{"formula": "Mg4Te3Se", "sg": "P63mc, hexagonal", "xc": "HSE06 hybrid DFT", "remark": "doubtful: it includes the strain energy of another functional's geometry", "alloy formation enthalpy from the P63mc parent compounds MgTe and MgSe [meV/atom]": 9.066}
{"formula": "Mg4TeSe3", "sg": "P63mc", "xc": "WC", "remark": "doubtful: it includes the strain energy of another functional's geometry", "alloy formation enthalpy from the P63mc parent compounds MgTe and MgSe [meV/atom]": 8.190}